formula; case; theory; crystal volume per cation-sublattice site [Å3]; ratio of lattice constants c/a; half the trace of the in-plane stress tensor (tensile positive) [GPa]
layered hexagonal GaN doped with 8.33 cat% La, held flat; in-plane lattice fixed to that of wurtzite (0001) at -2% biaxial strain, one Ga₄₄La₄N₄₈ special quasirandom structure; r2SCAN+rVV10; 25.58; 1.832; -10.5